Task: estimate the r2SCAN+rVV10 result for Cs₃Pb₂F₉ (R3m).
Answer: atomic volume 20.3 Å3/atom

Task: estimate the r2SCAN result for KOsO₂Cl₂ (C222₁).
Answer: atomic volume 17.1 Å3/atom

Q: What does r2SCAN+U give for NaMnBr₄ (Fdd2)?
A: The formation energy is -1.15 eV atom⁻¹.

Q: What does r2SCAN give for Li4Ta2O7 (I4/mmm)?
A: The mass per unit volume is 6.18 g/cc, the decomposition energy (negative if stable) is 62 meV atom⁻¹ and the energy of cohesion is 5.98 eV atom⁻¹.

Q: What does a study of an altermagnet's splitting in HSE06 (with r2SCAN+U's k-mesh correction) give for cryolite-type trisodium hexafluoroferrate?
A: The average altermagnetic spin splitting (HSE06) is 0.005 eV.

Q: What does r2SCAN give for Tl₂MnFe₂S₅ (Imm2)?
A: The atomic volume is 22.6 Å3/atom.

Task: estimate the r2SCAN result for MnGeF₆ (R-3).
Answer: net magnetic moment μ 0.00 μ_B/atom

Task: estimate the r2SCAN+rVV10 result for Bi₂O₂IBr (P4mm).
Answer: mass per unit volume 7.99 g/cc, decomposition energy (negative if stable) 4 meV atom⁻¹ and energy of cohesion 3.48 eV atom⁻¹

Q: What does r2SCAN+rVV10 give for pre-perovskite lead(II) titanate?
A: The shear modulus is 46 GPa and the Young's modulus of elasticity is 114 GPa.
In experiments on PbTiO3 (P4mm), the Young's modulus is 81 GPa (298 K).

Task: estimate the PBEsol result for NaTl₂Bi (P4/mmm).
Answer: atomic volume 28.1 Å3/atom

Q: What does r2SCAN+D4 give for MoO3·H2O (Cm)?
A: The net magnetic moment μ is 0.00 μ_B/atom.

Q: What does a learned potential, which relaxed it where DFT didn't give for LiEuO₂ (P2₁/c)?
A: The MLFF-relaxed volume is 13.62 Å3/atom, the formation energy (MLIP relaxation, no DFT) is -2.928 eV atom⁻¹ and the ML-potential energy above competing phases at the potential's own optimised structure is 33 meV atom⁻¹.

Task: estimate the HSE06 result for NaCaBi (P-62m).
Answer: calculated band gap Eg 0.74 eV

Q: What does HSEsol give for Ba2ZnAs2 (Ibam)?
A: The net magnetic moment μ is 0.00 μ_B/atom.

Q: What does r2SCAN give for ThVO₄ (I4₁/amd)?
A: The formation energy is -3.38 eV atom⁻¹.

Q: What does r2SCAN give for Ta₂V₂GaAl (Cmcm)?
A: The net magnetic moment μ is 0.00 μ_B/atom.

Q: What does r2SCAN+rVV10 give for K₄Pt₃Sb₂ (P-3m1)?
A: The formation energy is -0.48 eV atom⁻¹.

Q: What does PBEsol give for anti-CdCl2-type dicesium oxide?
A: The formation energy is -1.07 eV atom⁻¹.
Experimentally, it has a formation enthalpy of -82.7 kcal/mol, or -1.2 eV/atom (298 K).

Task: estimate the r2SCAN result for Na2PtH6 (I4/mmm).
Answer: net magnetic moment μ 0.00 μ_B/atom

Q: What does r2SCAN give for Mn5Ge3N8 (P-4)?
A: The decomposition energy (negative if stable) is 56 meV atom⁻¹ and the total DOS at the Fermi energy is 0.11 per eV per atom.

Q: What does r2SCAN give for Ag₃F₈ (Cmce)?
A: The mass per unit volume is 5.35 g/cc, the decomposition energy (negative if stable) is 29 meV atom⁻¹ and the total DOS at the Fermi energy is 0.17 per eV per atom.

Task: estimate the r2SCAN+rVV10 result for MgSiSe₃ (P2₁).
Answer: atomic volume 26.3 Å3/atom

Task: estimate the r2SCAN result for GdYAl4 (F-43m).
Answer: site magnetic moment (max.) 7.35 μB, saturation magnetization 0.75 T, magnitude of the spin polarization at the Fermi level 26 % and min(E_non-FM) − EFM 32 meV per magnetic atom

Q: What does r2SCAN+U give for Tl₂AgNiF₅ (P4/mmm)?
A: The site magnetic moment (max.) is 1.72 μB, the saturation magnetization is 0.00 T and the min(E_non-FM) − EFM is -32 meV per magnetic atom.